DFT results

Crystal  Symmetry  Case  Theory  Remark  Result
AlGa3PAs2Sb  P1  -  PET-OMat-S (machine-learned potential)  -  polycrystalline P-wave velocity 4.910 km s⁻¹; vt (polycrystal) 2.885 km s⁻¹; Debye temperature (elastic) 328.1 K
Cd2ZnTe3  Cc  As at the Te position (site 2 of 3), 1 of 18 replaced  DFT-PBEsol  doubtful  energy of substitution 1.29 eV